In2GaP2As in Cm, (010) surface, 10.2 Å film by HSE06 hybrid DFT => theoretical band gap 1.60 eV
NiCu2Al2, (010)-oriented film, about 7 Å thick ({001} on the underlying tetragonal axes), with Ga for the outermost Al by HSE06 hybrid DFT => theoretical band gap 0.00 eV
cubic SrLaCoH6 in F-43m, No. 216, (110) surface, 7.7 Å film by r2SCAN meta-GGA => theoretical band gap 0.00 eV
Al in I4/mmm, (110) surface, 16.0 Å film by AM05 => theoretical band gap 0.00 eV [experiment: bulk Al (Fm-3m): band gap 0 eV (a metal, no gap)]
triclinic Hf2Nb2Ta3TiC8 in P1, No. 1 by HSE06 hybrid DFT => theoretical band gap 0.00 eV
orthorhombic BaMg2S3 in Immm, No. 71, (010) surface, 12.9 Å film by optB86b-vdW => theoretical band gap 1.84 eV
Fe2P2O7, (010)-oriented film, about 12 Å thick by HSE06 hybrid DFT => theoretical band gap 3.18 eV
cubic MgPtAgGa in F-43m, No. 216, (110) surface, 8.9 Å film by HISS => theoretical band gap 0.00 eV
monoclinic TiV3Pd8 in C2/m, No. 12 by HSE06 hybrid DFT => theoretical band gap 0.00 eV
LaRhGa, (10-10)-oriented film, about 12 Å thick (on the ordered crystal's own axes), with Zr for the outermost La by HSE12s => theoretical band gap 0.00 eV
Ni3Sn2 in R-3m, (10-11) surface, 17.6 Å film by HISS => theoretical band gap 0.00 eV
monoclinic As4Te3 in C2/m, No. 12 by MS0 => theoretical band gap 0.00 eV